First-principles data

Crystal  Symmetry  Method  Remark  Result
Ge2 Ti1 W1  Pmm2  PET-OMat-S (machine-learned potential)  without LO-TO splitting  highest phonon wavenumber at q = 0 (without LO–TO splitting) 322 cm-1
ordered InP$_{0.875}$As$_{0.125}$  R3  GFN1-xTB (tight binding)  -  volume 24 Å3/atom